## HfIrRuSi2 (space group I-4m2, No. 119)
PBEsol+DMFT results
largest paramagnetic-state d-shell local moment at long times: 0.055 Bohr magnetons
largest instantaneous d-electron local moment: 1.394 Bohr magnetons
mass enhancement m*/m: 1.034

## ordered W0.5Mo0.5Pt2 (space group P4/mmm, No. 123), +1.6% uniaxial strain along [001]
LDA results
density of electronic states g(E) within roughly 0.2 eV on either side of the Fermi level: 0.662 states/eV per atom
uniaxial tensile stress (negative in compression): 5.335 GPa

## AlCo8GaLa2 (space group Immm, No. 71)
PBEsol results
net spin moment: 0.66 μB per atom

## LiRuSiTa (space group F-43m, No. 216)
r2SCAN results
volume: 13.6 Å^3/atom